First-principles data

According to r²SCAN, a freestanding 0.79-nm-diameter nanowire oriented along the [100] direction of RhSi (Pnma) (20 atoms per unit cell, composition Rh10Si10) (remark: partly reconstructed from the ideal cut; another spin state competes) has an electronic DOS per atom at the Fermi energy (smearing applied, Fermi energy in the bandgap) of 0.0875 states/(eV atom).

At the LDA on PBEsol geometries level, randomly distributed substitutional Ir on Ru sites in Ru (P6_3/mmc) (concentration of 25.0 per 100 host sites) shows a g(E_F), electronic density of states per atom at the Fermi level of 0.70 states/(eV atom).

At the PBEsol + non-self-consistent spin-orbit coupling on rescaled r2SCAN geometries level, a free-standing 0.87 nm diameter [111] nanowire of OsSi (Pm-3m) (24 atoms per repeat, as Os12Si12) shows a g(E_F), electronic density of states per atom at the Fermi level of 0.721 states/(eV atom).

According to r²SCAN, a freestanding 0.42-nm-thick (110)-oriented thin film of AlOs (Pm-3m) (2-layer slab) has a g(E_F), electronic density of states per atom at the Fermi level of 1.05 states/(eV atom).